Simulation summary

formula	space group	system	theory	result
WMoAl₁₀	P312	-	EAM (force field)	min. optical phonon freq. at Γ (imag. as negative) 46.39 1/cm
GeSi₅	Imm2	under uniaxial strain of +1% in the [001] direction	DFT (PBEsol)	largest Ge–ligand distance in the first coordination shell 2.412 Å; average Poisson strain -0.278 %